Calculated properties

At the r2SCAN level, a (110) slab of CoHfRuSc (P4mm) (6.7 Å film) shows a magnetization M of 0.21 μB per atom.
At the HSE06 level, Ag₅Al₁₀Cd (Cm) (close pair) shows an average DOS within approximately ±0.4 eV of the Fermi level of 0.286 states/eV per atom.